* β-Si3N4 in No. 176, Fe_i defect, charge 0, spin 1, about S6 symmetry, nucleus: Fe with 6 N at 2.47 to 2.48 Å and 6 Si at 2.77 Å, part of the defect and with the most spin: HSE06 hybrid DFT (remark: transition-metal guests' couplings missed their lab check; the orbital term is left out, and may be large) ⁵⁷Fe hyperfine coupling constant A_1 (principal values A_1, A_2, A_3 in order of increasing magnitude) -82.7 MHz, ⁵⁷Fe hyperfine coupling constant A_2 (principal values A_1, A_2, A_3 in order of magnitude) -82.7 MHz, ⁵⁷Fe HFC tensor eigenvalue of greatest magnitude -86.3 MHz, core contribution to A_iso(⁵⁷Fe) -39.0 MHz
* monoclinic HfO2, Fe_i defect, charge +3, spin 3/2, about Ci symmetry, nucleus: Fe with 4 O at 1.81 to 1.85 Å and 2 Hf at 2.58 to 2.59 Å, part of the defect and with the most spin: HSE06 hybrid DFT (remark: transition-metal guests' couplings missed their lab check; the orbital term is left out, and may be large) ⁵⁷Fe hyperfine coupling constant A_1 (principal values A_1, A_2, A_3 in order of increasing magnitude) 2.82 MHz, ⁵⁷Fe hyperfine coupling constant A_2 (principal values A_1, A_2, A_3 in order of magnitude) -9.80 MHz, ⁵⁷Fe HFC tensor eigenvalue of greatest magnitude 11.2 MHz, core contribution to A_iso(⁵⁷Fe) -30.6 MHz
* anatase TiO2 in I41/amd, Fe on Ti's site, charge +1, spin 3/2, about D2d symmetry, nucleus: Fe with 6 O at 1.85 to 1.86 Å, part of the defect and with the most spin: HSE06 hybrid DFT (remark: transition-metal guests' couplings missed their lab check; a lower, rearranged state exists; the orbital term is left out, and may be large) ⁵⁷Fe hyperfine coupling constant A_1 (principal values A_1, A_2, A_3 in order of increasing magnitude) -15.0 MHz, ⁵⁷Fe hyperfine coupling constant A_2 (principal values A_1, A_2, A_3 in order of magnitude) -15.0 MHz, ⁵⁷Fe HFC tensor eigenvalue of greatest magnitude -15.0 MHz, core contribution to A_iso(⁵⁷Fe) -32.8 MHz
* wurtzite GaN in P63mc, Fe on Ga's site next to interstitial H, charge +1, spin 5/2, about C3v symmetry, nucleus: Fe with 4 N at 1.91 to 2.21 Å, 1 H at 2.04 Å and 3 Ga at 2.65 Å, part of the defect and with the most spin: HSE06 hybrid DFT (remark: transition-metal guests' couplings missed their lab check; the orbital term is left out, and may be large) ⁵⁷Fe hyperfine coupling constant A_1 (principal values A_1, A_2, A_3 in order of increasing magnitude) -6.97 MHz, ⁵⁷Fe hyperfine coupling constant A_2 (principal values A_1, A_2, A_3 in order of magnitude) -6.97 MHz, ⁵⁷Fe HFC tensor eigenvalue of greatest magnitude -7.93 MHz, core contribution to A_iso(⁵⁷Fe) -26.3 MHz
* rutile SnO2, Fe_Sn defect, charge +1, spin 3/2, about D2h symmetry, nucleus: Fe with 6 O at 1.90 to 1.93 Å, part of the defect and with the most spin: HSE06 hybrid DFT (remark: transition-metal guests' couplings missed their lab check; the ground state is unsure; the orbital term is left out, and may be large) ⁵⁷Fe hyperfine coupling constant A_1 (principal values A_1, A_2, A_3 in order of increasing magnitude) -13.9 MHz, ⁵⁷Fe hyperfine coupling constant A_2 (principal values A_1, A_2, A_3 in order of magnitude) -15.5 MHz, ⁵⁷Fe HFC tensor eigenvalue of greatest magnitude -15.5 MHz, core contribution to A_iso(⁵⁷Fe) -36.4 MHz
* diamond cubic Si in No. 227, (In_Si + Fe_i) complex, charge +1, spin 2, about Cs symmetry, nucleus: Fe with 9 Si at 2.41 to 2.85 Å and 1 In at 2.77 Å, part of the defect and with the most spin: HSE06 hybrid DFT (remark: transition-metal guests' couplings missed their lab check; the orbital term is left out, and may be large) ⁵⁷Fe hyperfine coupling constant A_1 (principal values A_1, A_2, A_3 in order of increasing magnitude) -5.90 MHz, ⁵⁷Fe hyperfine coupling constant A_2 (principal values A_1, A_2, A_3 in order of magnitude) -13.4 MHz, ⁵⁷Fe HFC tensor eigenvalue of greatest magnitude -16.8 MHz, core contribution to A_iso(⁵⁷Fe) -25.5 MHz